First-principles data

* 1T-HfS2, phosphorus dopant on a hafnium site (P_Hf): DD-RSH-CAM (remark: this charge state isn't settled) distance from the P atom to its nearest neighbour, S (charge +1) 2.26 Å, displacement of the P atom from the lattice site (charge +1) 0.00 Å, distance from the P atom to its nearest neighbour, S (charge -1) 2.39 Å, displacement of the P atom from the lattice site (charge -1) 0.01 Å
* 2H-WS2, phosphorus dopant on a tungsten site (P_W): DD-RSH-CAM (remark: this charge state isn't settled) distance from the P atom to its nearest neighbour, S (charge -2) 2.28 Å, displacement of the P atom from the lattice site (charge -2) 0.55 Å
* wurtzite CdS, phosphorus in an interstitial position (P_i): hybrid DFT (HSE06) (remark: this charge state isn't settled) distance from the P atom to its nearest neighbour, S (charge +3) 2.15 Å, distance from the P atom to its nearest neighbour, S (charge +1) 2.11 Å, distance from the P atom to its nearest neighbour, S (charge 0) 2.08 Å, distance from the P atom to its nearest neighbour, S (charge -1) 2.13 Å